We ran r2SCAN+D3(BJ)-ATM on monoclinic HfVSi2O7 (C2) and found that its maximum site-projected spin moment is 2.398 μB.

We ran LDA on the (110) surface plane of monoclinic FeCr2Se4 (C2/m) (thickness t = 13.6 Å) and found that its electron work function is 5.00 eV.

When cubic MgZnSc4Se8 (F-43m) is calculated with LDA, the harmonic average of the effective mass of holes over crystal directions is 0.325 m₀.

When rhombohedral Sn2Si7C (R3m) is calculated with PET-OMAD-S (machine-learned potential) (remark: without LO-TO splitting), the highest optical phonon frequency at Γ is 714 cm⁻¹.

We ran vdW-DF3-opt1 on the (10-10) surface plane of hexagonal BaMo3Se3 (P63/m) (thickness t = 7.7 Å) and found that its electron work function is 2.82 eV.

We ran r2SCAN+SOC on the (010) surface plane of orthorhombic TaNb2Mo3 (Amm2) (thickness t = 9.6 Å) and found that its electron work function is 3.76 eV.

We ran HSE06 on the (10-10) surface plane of hexagonal Sc6RuGe2 (P-62m) (thickness t = 12.5 Å) and found that its DOS near EF (about ±0.2 eV) is 0.642 states/eV per atom.

We ran rev-vdW-DF2 on trigonal In3GaSe4 (P3m1) and found that its E_form is -0.49 eV per atom.

When the neutral magnesium vacancy in tetragonal SrMg4Pd2 (P42/mnm) (28-atom supercell, elemental reference states) is calculated with HSE06 (remark: doubtful: it includes the strain energy of another functional's geometry), the defect formation energy is 1.37 eV.

We ran HSE06 on a substitutional hafnium impurity at the zirconium site in orthorhombic Zr2Ni2GeSb (Fdd2) (1 in every 8 substituted) and found that its DOS near EF (about ±0.4 eV) is 0.304 states/eV per atom.

When the (11-20) surface plane of hexagonal InBi (P-6m2) (thickness t = 12.0 Å) is calculated with AM05 (remark: doubtful: it includes the strain energy of another functional's geometry), the surface energy is 0.45 J m-2.

When a neutral In-on-Cr antisite in InCrFBr2 (P4/mmm) (30-atom cell) is calculated with r2SCAN+rVV10 (remark: doubtful), the DOS spin polarization near EF is 64.16 %.